Computed values

| Compound | Space group | Functional | Result |
|---|---|---|---|
| GaO(CH4N2)(CH4PO3N2)(CH5PO3N2)2(OH)2 | P1 | r2SCAN+rVV10 | density 2.11 g/cm³; energy above competing phases 234 meV/atom; cohesive energy 4.24 eV/atom |
| Sr2FeAlO6 | Fm-3m | r²SCAN | density 5.49 g/cm³; energy above competing phases 10 meV/atom; cohesive energy 5.49 eV/atom |
| HgGa4As4Se | R3m | r2SCAN+rVV10 | volume 23.6 Å³ per atom |
| InPd4Sb | No. 62 | r²SCAN | magnetic moment 0.00 μB per atom |